Crystal, Symmetry, System, Functional, Result, expt.
UNI, P4/nmm, -, r²SCAN+rVV10, heat of formation -1.6 eV atom⁻¹, -
tetragonal PbThO₄, I4₁/a, -, DFT-HSE06, atomic volume 14 Å³ per atom, -
triclinic PbC₄F₂, P1̄, -, r²SCAN+rVV10, heat of formation -1.1 eV atom⁻¹, -
rhombohedral CsBaF₃, R3c, -, r²SCAN0, theoretical direct gap E_g^dir 8.79 eV; mass per unit volume 4.40 g/cm³; E_hull (compound itself excluded from the hull) 62 meV per atom, -
tetragonal CuI, -, -, vdW-DF-cx, heat of formation -0.1 eV atom⁻¹, "CuI (marshite, F-43m): formation enthalpy = -67.8 kJ/mol (298 K)"
tetragonal KTiCuAs₂, I4̄m2, -, r²SCANh, theoretical E_g 1.1 eV, -
monoclinic FeTiF₈, C2/m, -, r²SCAN+U, largest atomic magnetic moment 3.20 Bohr magnetons; μ_0M_s 0.00 T; FM stabilisation energy against the most favourable competing order -1 meV per magnetic atom, -
rhombohedral KPS₃, R3m, -, r²SCAN+rVV10, total magnetic moment per atom 0.0 Bohr magnetons per atom, -
Zr2NiZnB2, Amm2, -, DFT-r2SCAN, G 92 GPa; Young's modulus (Y) 234 GPa, -
CsAs4F13, I-4, -, DFT-PBE, theoretical E_g 5.3 eV, -
rhombohedral Cs₂Li₅Zn₂Cl₁₁, R3, compare: mixture, RPBE against the same mixture, ΔE_RPBE vs. competing-phase mixture -7 meV per atom, -
MgGa2Se4, I-4, -, DD-r²SCANH with spin-orbit coupling, excess of the smallest direct bandgap over the fundamental bandgap at the DD-r2SCANH level 0.00 eV, -